Simulation summary

| Formula | Method | Remark | Mg–V pair migration energy along [1-10] (Mo sites) [eV] | Mg–V pair migration energy along [11-1] (Mo sites) [eV] |
|---|---|---|---|---|
| Mg GB diffusion in bcc Mo (along the Σ3(112)[1-10] STGB) | DFT (r2SCAN) | this method missed its lab check | 1.51 | 1.33 |